Computed values

| formula | symmetry | case | functional | remark | result |
|---|---|---|---|---|---|
| YScSn | P4/nmm | - | HSEsol | - | lowest optical phonon at the zone centre (negative if imaginary) 80.84 cm⁻¹ |
| AgSF6 | Fm-3m | - | DFT-LDA | without LO-TO splitting | highest zone-center phonon 559 cm-1 |
| wurtzite beryllium oxide | P6₃mc | +1.5% biaxial strain in the (11-20) plane, other dimensions held | DFT (r2SCAN) | - | mean distance to the nearest neighbour 1.656 Å; shortest distance from Be to its first shell of neighbours 1.656 Å; longest distance from Be to its first shell of neighbours 1.677 Å |
| Zn₂OS | Pmmn | - | hybrid DFT (HSE06) | - | highest zone-centre vibration of the computed cell 526.1 cm⁻¹ |